First-principles data

According to DFT (PBEsol), Be3Zn3Se5Te (space group P3m1, No. 156) has a m_e* of 0.16 m_e. According to DFT-LDA, Ba2ZrPdO6 (space group Fm-3m) (remark: doubtful) has a m_e* of 0.39 m_e. At the PBEsol+U level, Sr2BiTaO6 (space group Fm-3m) shows a m_e* of 0.56 m_e. At the r2SCAN+D3(BJ)-ATM level, AlNbO4 (space group F-43m, No. 216) shows a m_e* of 2.38 m_e. At the DFT (PBEsol) level, Na2InSbI6 (space group R3) (remark: doubtful) shows a m_e* of 0.69 m_e. According to DFT (PBEsol), GeSi7C8 (space group R3m) has a m_e* of 0.49 m_e. According to r2SCAN meta-GGA, AsInO3 (space group Pna2_1, No. 33) has a m_e* of 1.02 m_e. According to N12, K4PdPtS4 (space group Cm) has a m_e* of 0.97 m_e. According to HSE06 hybrid DFT, Na4Sn2Se3STe2 (space group P1) has a m_e* of 0.39 m_e. According to DFT (PBEsol), ordered Cs0.5K0.5SbS0.5Se1.5 (space group P1, No. 1) has a m_e* of 0.54 m_e. At the TASK level, ordered Sn0.5Si0.5O2 (space group P2/c, No. 13) shows a m_e* of 0.35 m_e. At the DFT-LDA level, Ag3ScCl6 (space group R-3, No. 148) (remark: doubtful) shows a m_e* of 1.73 m_e.